First-principles data

[r²SCAN] Ta7Ru (space group I4/mmm): calculated band gap = 0.00 eV
[HISS] trigonal Bi3CuAg8 (space group P3m1, No. 156): calculated band gap = 0.00 eV
[LDA] tetragonal Cu7Fe (space group I4/mmm, No. 139), keeping the FePd7 lattice: magnetic moment = 0.39 μB/atom
[rev-vdW-DF2] rhombohedral GeSb6S10 (space group R-3m, No. 166), under biaxial strain of +1.5% in the (0001) plane: energy relative to the unstrained cell = 3.384 meV/atom, mean in-plane stress, positive in tension = 1.542 GPa
[HSE06] trigonal Cd2BeSe2Te (space group P3m1, No. 156): volume = 26.8 Å³/atom
[HSE06] orthorhombic Rh2TaB4 (space group Immm, No. 71): lowest optical phonon at the zone centre (negative if imaginary) = 110.7 cm⁻¹
[TM] trigonal SnVS3Se (space group P3m1, No. 156): magnetic moment = 0.19 μB/atom
[HISS] Lu2ZnNi2 (space group Immm), -4.5% uniaxial strain along [100], other dimensions held: density of states within about 0.2 eV of the Fermi level = 0.447 states/eV per atom, energy relative to the unstrained cell = 19.71 meV/atom, uniaxial stress, positive in tension = -8.454 GPa
[PBEsol] rhombohedral SnGe4S3Te2 (space group R3m, No. 160): volume = 22.8 Å³/atom
[r2SCAN+D4] orthorhombic C5H3I2N (space group Fmm2, No. 42), at 3 GPa: calculated band gap = 2.93 eV
[HSE06] Al3NiS6 (space group R-3): magnetic moment = 0.10 μB/atom
[r²SCAN] AgGa2PSe2 (space group I-4m2), +1% biaxial strain in the (001) plane: energy relative to the unstrained cell = 1.172 meV/atom, mean in-plane stress, positive in tension = 0.856 GPa